Simulation summary

- MgSn2Sb2 (space group R-3m, #166): r2SCAN+rVV10 magnetic moment 0.00 μB/atom